gaseous MnCl3 (name: manganese trichloride) was studied in binary-encounter-Bethe (BEB) theory on Hartree-Fock orbitals with an ωB97M-V threshold (remark: not checked against measurements; its ionization threshold is unsure), where its total electron-impact ionization cross section at 12 eV equals 0.0364 Å².
Within binary-encounter-Bethe (BEB) theory on G0W0 levels//ωB97X-D3(BJ), gaseous BCl3(OMe2) (name: trichloro(dimethyl ether)boron) (remark: not checked against measurements) is found to have a total electron-impact ionization cross section at 12 eV of 0.474 Å², a total electron-impact ionization cross section at 15 eV of 2.71 Å², a total electron-impact ionization cross section at 20 eV of 7.15 Å², a total electron-impact ionization cross section at 30 eV of 13.6 Å², a total electron-impact ionization cross section at 50 eV of 18.9 Å² and a total electron-impact ionization cross section at 70 eV of 19.9 Å².
Within binary-encounter-Bethe (BEB) theory on G0W0 levels//ωB97X-D3(BJ), gaseous TaCl4(NSi2H6) (name: tetrachloro(disilylamido)tantalum) (remark: not checked against measurements) is found to have a total electron-impact ionization cross section at 12 eV of 0.419 Å², a total electron-impact ionization cross section at 15 eV of 3.95 Å², a total electron-impact ionization cross section at 20 eV of 11.3 Å², a total electron-impact ionization cross section at 30 eV of 20.7 Å², a total electron-impact ionization cross section at 50 eV of 27.5 Å² and a total electron-impact ionization cross section at 70 eV of 28.5 Å².
Within binary-encounter-Bethe (BEB) theory on G0W0 levels//ωB97X-D3(BJ), gaseous SiCl3(NSi2H6) (name: trichloro(disilylamino)silane) (remark: not checked against measurements) is found to have a total electron-impact ionization cross section at 12 eV of 0.165 Å², a total electron-impact ionization cross section at 15 eV of 2.69 Å², a total electron-impact ionization cross section at 20 eV of 8.46 Å², a total electron-impact ionization cross section at 30 eV of 16.3 Å², a total electron-impact ionization cross section at 50 eV of 22.1 Å² and a total electron-impact ionization cross section at 70 eV of 22.9 Å².
gaseous GaH(OH)2 (name: hydridodihydroxogallium) was studied in binary-encounter-Bethe (BEB) theory on Hartree-Fock orbitals with an ωB97M-V threshold (remark: not checked against measurements), where its total electron-impact ionization cross section at 12 eV equals 0.0365 Å².
gaseous CrO2HEt (name: ethylhydridodioxochromium) was studied in binary-encounter-Bethe (BEB) theory on G0W0 levels//ωB97X-D3(BJ) (remark: not checked against measurements), where its total electron-impact ionization cross section at 12 eV equals 0.194 Å², its total electron-impact ionization cross section at 15 eV equals 1.28 Å², its total electron-impact ionization cross section at 20 eV equals 3.85 Å², its total electron-impact ionization cross section at 30 eV equals 7.79 Å², its total electron-impact ionization cross section at 50 eV equals 11.4 Å² and its total electron-impact ionization cross section at 70 eV equals 12.5 Å².
gaseous BMe2(NH2) (name: aminodimethylborane) was studied in binary-encounter-Bethe (BEB) theory on G0W0 levels//ωB97X-D3(BJ) (remark: not checked against measurements), where its total electron-impact ionization cross section at 12 eV equals 0.215 Å², its total electron-impact ionization cross section at 15 eV equals 1.29 Å², its total electron-impact ionization cross section at 20 eV equals 3.87 Å², its total electron-impact ionization cross section at 30 eV equals 7.61 Å², its total electron-impact ionization cross section at 50 eV equals 10.6 Å² and its total electron-impact ionization cross section at 70 eV equals 11.2 Å².
gaseous RuO2(OH) (name: hydroxodioxoruthenium) was studied in binary-encounter-Bethe (BEB) theory on G0W0 levels//ωB97X-D3(BJ) (remark: not checked against measurements), where its total electron-impact ionization cross section at 12 eV equals 0.193 Å², its total electron-impact ionization cross section at 15 eV equals 1.00 Å², its total electron-impact ionization cross section at 20 eV equals 2.98 Å², its total electron-impact ionization cross section at 30 eV equals 5.93 Å², its total electron-impact ionization cross section at 50 eV equals 8.75 Å² and its total electron-impact ionization cross section at 70 eV equals 9.70 Å².
gaseous YCl3(NMe3) (name: trichloro(trimethylamine)yttrium) was studied in binary-encounter-Bethe (BEB) theory on G0W0 levels//ωB97X-D3(BJ) (remark: not checked against measurements), where its total electron-impact ionization cross section at 12 eV equals 0.597 Å², its total electron-impact ionization cross section at 15 eV equals 3.95 Å², its total electron-impact ionization cross section at 20 eV equals 9.82 Å², its total electron-impact ionization cross section at 30 eV equals 17.9 Å², its total electron-impact ionization cross section at 50 eV equals 24.4 Å² and its total electron-impact ionization cross section at 70 eV equals 25.6 Å².
gaseous Ga(O)H (name: hydridooxogallium) was studied in binary-encounter-Bethe (BEB) theory on G0W0 levels//ωB97X-D3(BJ) (remark: not checked against measurements), where its total electron-impact ionization cross section at 12 eV equals 0.339 Å², its total electron-impact ionization cross section at 15 eV equals 1.05 Å², its total electron-impact ionization cross section at 20 eV equals 2.22 Å², its total electron-impact ionization cross section at 30 eV equals 3.74 Å², its total electron-impact ionization cross section at 50 eV equals 5.12 Å² and its total electron-impact ionization cross section at 70 eV equals 5.51 Å².
Within binary-encounter-Bethe (BEB) theory on G0W0 levels//ωB97X-D3(BJ), gaseous Si(CH2SiMe3)Cl3 (name: trichloro(trimethylsilylmethyl)silane) (remark: not checked against measurements) is found to have a total electron-impact ionization cross section at 12 eV of 0.372 Å², a total electron-impact ionization cross section at 15 eV of 3.40 Å², a total electron-impact ionization cross section at 20 eV of 10.5 Å², a total electron-impact ionization cross section at 30 eV of 20.2 Å², a total electron-impact ionization cross section at 50 eV of 27.5 Å² and a total electron-impact ionization cross section at 70 eV of 28.6 Å².
gaseous SbF4 (name: antimony tetrafluoride) was studied in binary-encounter-Bethe (BEB) theory on G0W0 levels//ωB97X-D3(BJ) (remark: not checked against measurements), where its total electron-impact ionization cross section at 12 eV equals 0.0116 Å², its total electron-impact ionization cross section at 15 eV equals 0.108 Å², its total electron-impact ionization cross section at 20 eV equals 1.23 Å², its total electron-impact ionization cross section at 30 eV equals 3.74 Å², its total electron-impact ionization cross section at 50 eV equals 6.43 Å² and its total electron-impact ionization cross section at 70 eV equals 7.55 Å².
gaseous NbO2Br (name: bromodioxoniobium) was studied in binary-encounter-Bethe (BEB) theory on Hartree-Fock orbitals with an ωB97M-V threshold (remark: not checked against measurements), where its total electron-impact ionization cross section at 12 eV equals 0.0903 Å².
Within binary-encounter-Bethe (BEB) theory on G0W0 levels//ωB97X-D3(BJ), gaseous CaBr2 (name: calcium dibromide) (remark: not checked against measurements) is found to have a total electron-impact ionization cross section at 12 eV of 1.37 Å², a total electron-impact ionization cross section at 15 eV of 4.11 Å², a total electron-impact ionization cross section at 20 eV of 7.42 Å², a total electron-impact ionization cross section at 30 eV of 11.0 Å², a total electron-impact ionization cross section at 50 eV of 12.8 Å² and a total electron-impact ionization cross section at 70 eV of 12.5 Å².
gaseous SiCl2Br2 (name: dibromodichlorosilane) was studied in binary-encounter-Bethe (BEB) theory on G0W0 levels//ωB97X-D3(BJ) (remark: not checked against measurements), where its total electron-impact ionization cross section at 12 eV equals 0.249 Å², its total electron-impact ionization cross section at 15 eV equals 2.56 Å², its total electron-impact ionization cross section at 20 eV equals 7.08 Å², its total electron-impact ionization cross section at 30 eV equals 12.8 Å², its total electron-impact ionization cross section at 50 eV equals 16.9 Å² and its total electron-impact ionization cross section at 70 eV equals 17.4 Å².
gaseous VO2Br (name: bromodioxovanadium) was studied in binary-encounter-Bethe (BEB) theory on G0W0 levels//ωB97X-D3(BJ) (remark: not checked against measurements), where its total electron-impact ionization cross section at 12 eV equals 0.156 Å², its total electron-impact ionization cross section at 15 eV equals 1.39 Å², its total electron-impact ionization cross section at 20 eV equals 3.78 Å², its total electron-impact ionization cross section at 30 eV equals 6.89 Å², its total electron-impact ionization cross section at 50 eV equals 9.53 Å² and its total electron-impact ionization cross section at 70 eV equals 10.2 Å².
gaseous SiMe3(iBu) (name: isobutyltrimethylsilane) was studied in binary-encounter-Bethe (BEB) theory on G0W0 levels//ωB97X-D3(BJ) (remark: not checked against measurements), where its total electron-impact ionization cross section at 12 eV equals 0.587 Å², its total electron-impact ionization cross section at 15 eV equals 3.09 Å², its total electron-impact ionization cross section at 20 eV equals 9.16 Å², its total electron-impact ionization cross section at 30 eV equals 17.7 Å², its total electron-impact ionization cross section at 50 eV equals 24.1 Å² and its total electron-impact ionization cross section at 70 eV equals 25.2 Å².
gaseous RhOCl (name: chlorooxorhodium) was studied in binary-encounter-Bethe (BEB) theory on Hartree-Fock orbitals with an ωB97M-V threshold (remark: not checked against measurements; its ionization threshold is unsure), where its total electron-impact ionization cross section at 12 eV equals 0.208 Å² and its total electron-impact ionization cross section at 15 eV equals 1.13 Å².
Within binary-encounter-Bethe (BEB) theory on G0W0 levels//ωB97X-D3(BJ), gaseous BH3(PMe3) (name: trihydrido(trimethylphosphine)boron) (remark: not checked against measurements) is found to have a total electron-impact ionization cross section at 12 eV of 0.679 Å², a total electron-impact ionization cross section at 15 eV of 2.36 Å², a total electron-impact ionization cross section at 20 eV of 6.36 Å², a total electron-impact ionization cross section at 30 eV of 11.9 Å², a total electron-impact ionization cross section at 50 eV of 16.0 Å² and a total electron-impact ionization cross section at 70 eV of 16.6 Å².
gaseous HfF4(NMe3) (name: tetrafluoro(trimethylamine)hafnium) was studied in binary-encounter-Bethe (BEB) theory on G0W0 levels//ωB97X-D3(BJ) (remark: not checked against measurements), where its total electron-impact ionization cross section at 12 eV equals 0.0593 Å², its total electron-impact ionization cross section at 15 eV equals 0.575 Å², its total electron-impact ionization cross section at 20 eV equals 4.04 Å², its total electron-impact ionization cross section at 30 eV equals 10.0 Å², its total electron-impact ionization cross section at 50 eV equals 16.0 Å² and its total electron-impact ionization cross section at 70 eV equals 18.1 Å².
Within binary-encounter-Bethe (BEB) theory on G0W0 levels//ωB97X-D3(BJ), gaseous Mo(CF3)Cl5 (name: pentachloro(trifluoromethyl)molybdenum) (remark: not checked against measurements) is found to have a total electron-impact ionization cross section at 12 eV of 0.412 Å², a total electron-impact ionization cross section at 15 eV of 3.10 Å², a total electron-impact ionization cross section at 20 eV of 8.85 Å², a total electron-impact ionization cross section at 30 eV of 17.2 Å², a total electron-impact ionization cross section at 50 eV of 24.3 Å² and a total electron-impact ionization cross section at 70 eV of 26.1 Å².
gaseous VOCl (name: chlorooxovanadium) was studied in binary-encounter-Bethe (BEB) theory on Hartree-Fock orbitals with an ωB97M-V threshold (remark: not checked against measurements), where its total electron-impact ionization cross section at 12 eV equals 0.205 Å² and its total electron-impact ionization cross section at 15 eV equals 1.20 Å².
gaseous InH3(AsH3) (name: (arsine)trihydridoindium) was studied in binary-encounter-Bethe (BEB) theory on G0W0 levels//ωB97X-D3(BJ) (remark: not checked against measurements), where its total electron-impact ionization cross section at 12 eV equals 0.848 Å², its total electron-impact ionization cross section at 15 eV equals 2.39 Å², its total electron-impact ionization cross section at 20 eV equals 5.15 Å², its total electron-impact ionization cross section at 30 eV equals 8.54 Å², its total electron-impact ionization cross section at 50 eV equals 10.9 Å² and its total electron-impact ionization cross section at 70 eV equals 11.1 Å².
Within binary-encounter-Bethe (BEB) theory on G0W0 levels//ωB97X-D3(BJ), gaseous CuCl(OH) (name: chloro(hydroxo)copper) (remark: not checked against measurements) is found to have a total electron-impact ionization cross section at 12 eV of 0.117 Å², a total electron-impact ionization cross section at 15 eV of 0.990 Å², a total electron-impact ionization cross section at 20 eV of 2.63 Å², a total electron-impact ionization cross section at 30 eV of 4.99 Å², a total electron-impact ionization cross section at 50 eV of 7.28 Å² and a total electron-impact ionization cross section at 70 eV of 8.06 Å².